Computed values

r²SCAN+D4 gives SiHF3 (Pnma) a mean atomic volume of 14.7 Å³ per atom.
r²SCANh predicts that Sr3CaSb2O9 (P-3m1) has a calculated electronic band gap of 3.23 eV.
r²SCAN+U gives rhombohedral MgMnO3 (R3c, #161) a formation energy per atom of -2.33 eV per atom.
HSE predicts that cubic Cs2Se (Fm-3m, #225) has a calculated min. direct gap of 3.29 eV.
r²SCAN predicts that Ta5B3N (P21/m) has a mean atomic volume of 11.9 Å³ per atom.
GGA-PBE gives tetragonal Re2O5F (P4/mmm, #123) a bulk modulus K of 208 GPa.
r²SCAN predicts that cubic LiNiCuGe (F-43m, #216) has a modulus of rigidity (G) of 51 GPa and an elastic modulus of 135 GPa.
Measurements on CsReO4 (Pnma) find a formation enthalpy of -1076 kJ/mol (298 K). r²SCAN predicts that orthorhombic CsReO4 has a formation energy per atom of -2.06 eV per atom.